Calculated properties

PBEsol run on Pb2Nb2O7 [C2/m] finished: formation energy per atom = -2.15 eV/atom